We ran DFT (r2SCAN) on F on O's site next to interstitial H in HfO2 in Pca21 (charge -2, at a 3-fold site of O, C1 symmetry) and found that its shortest H–Hf bond length at the defect (96-site supercell, single k-point) is 1.904 Å, its length of the F–H bond at the defect center in a supercell of 96 lattice sites with single-k-point sampling is 2.188 Å and its net integrated spin magnetization is 0 μ_B.